TiMo₂Au (P4₂/mmc, #131) | DFT-r2SCAN | density 11.33 g/cm³ | ΔE vs. competing phases 249 meV atom⁻¹ | cohesive energy per atom 4.86 eV atom⁻¹ | total DOS at the Fermi energy 0.95 per eV per atom
ZnRe₂N₄ (P6₃/mmc, #194) | DFT-HSE06 | theoretical min. direct gap 2.59 eV | theoretical energy gap including spin-orbit interaction 0.81 eV
CdAlSbS (R3m, #160), (11-20) slab | r²SCAN+rVV10 | ionisation energy 5.3 eV
CsNd3Te4 (P63/mmc) | r²SCAN+rVV10 | G-modulus 17 GPa | elastic modulus 46 GPa
Cs2Sc6S9 (P-31m) | r²SCAN+rVV10 | G-modulus 24 GPa | elastic modulus 61 GPa
Gd4CuCr6O24 (P1) | DFT-r2SCAN | volume 12 Å³ per atom
RbCa₂AsBr₂ (P-3m1, #164), selenium-on-bromine substitution | the study of a defect (r²SCAN+rVV10, against HSE06's band edges) | mid-gap defect formation energy in the most favourable chemical-potential limit 0.41 eV
UZrC₂ (R-3m, #166), (10-14) slab | DFT-r2SCAN (remark: on (10−14), with the saddle 0.16 eV below the gas) | r²SCAN barrier height E_b for dissociative chemisorption of gaseous NH₃ 0.00 eV
RbSnSb (P63mc) | DD-r²SCANH with spin-orbit coupling | bandgap difference (lowest direct − fundamental, DD-r2SCANH) 0.06 eV
LiGa₂PN₄ (I-4, #82) | DFT-HSE06 | theoretical min. direct gap 4.83 eV
La3CTe (Pm-3m), (210) surface | r²SCAN+rVV10 | surface formation energy 0.7 J/m²
Na₃Ga₃Te₂O₁₂ (R-3c, #167) | DFT-r2SCAN | enthalpy of formation -1.7 eV atom⁻¹
wurtzite CuI (P63mc) | r²SCAN+rVV10 | magnetic moment 0.0 μ_B/atom
Ca2ZnAs2 (Cmc21) | r²SCAN+rVV10 | magnetic moment 0.0 μ_B/atom
Ti₄AgGa₇Al₄ (Pmmm, #47), (112) slab | DFT-r2SCAN | work function φ 4.3 eV
Mg₄NbV₄P₁₅O₄₈ (P1, #1) | r²SCAN+U | enthalpy of formation -2.6 eV atom⁻¹